DFT results

Calculations on an In atom (bonded to 5 O at 2.06 to 2.32 Å) in InGaZnO4 (amorphous, low density, 5.53 g/cm³) (non-defective cell, melt-quench realization 5) with HSE06 on r2SCAN geometries (remark: such values missed their lab check, which had only other elements; a learned potential made the glass) yield a quadrupole coupling C_Q of ¹¹⁵In of 248 MHz.

With optB88-vdW on rev-vdW-DF2 geometries, we obtain for an ordered monolayer of the aminosilane C10H17NSi (O-H* + R-SiMe2(NMe2) → O-SiMe2R* + HNMe2, R = phenyl) on hydroxylated (0001) surface of α-quartz SiO2 (geminal silanols, 9.7 OH/nm²) (molecular coverage 2.44 nm⁻², 2 per periodic cell) (remark: this kind of calculation missed its lab check; such changes were mostly too negative) a change in work function on coating (the step in the vacuum level, with no band bending) of -1.01 eV.